DFT results

Q: What does r²SCAN give for Zr2AuIn2 in I41/amd?
A: The average volume per atom is 22.7 A^3/atom.

Q: What does r²SCAN give for Sr2IrSiSe6 in Cmmm?
A: The average volume per atom is 23.6 A^3/atom.

Task: estimate the r2SCAN+rVV10 result for BiGaTiS5 in P21/m.
Answer: average volume per atom 23.1 A^3/atom

Q: What does r²SCAN give for Ba$_{2}$TaO$_{5}$ in #1?
A: The average volume per atom is 16.6 A^3/atom.